{"compound": "Mg2CdP2", "space_group": "P3m1", "method": "PBEsol", "atomic volume [Å³/atom]": 19.6}
{"compound": "CsRbMg3SiAs4", "space_group": "No. 3", "system": "shear strain of +3% between the [010] and [100] directions", "method": "r2SCAN", "mean nearest-neighbor separation [Å]": 2.748, "min. Mg–1NN distance [Å]": 2.602, "longest Mg bond length in the first coordination shell [Å]": 3.062}
{"compound": "GaAl4N2P3", "space_group": "I-4m2", "method": "r2SCAN", "lowest Γ-point phonon frequency excluding acoustic modes (imaginary reported as negative) [cm^-1]": 97.88}
{"compound": "Rh2In2Sn", "space_group": "No. 164", "method": "BLYP", "electronic density of states near the Fermi level (within about 0.2 eV) [states/eV per atom]": 0.675, "modulus of rigidity (Hill average) [GPa]": 30.38, "Hill Young's modulus EH [GPa]": 81.24, "second-order elastic constant C11 [GPa]": 115.9, "second-order elastic constant C12 [GPa]": 59.11, "second-order elastic constant C13 [GPa]": 66.66}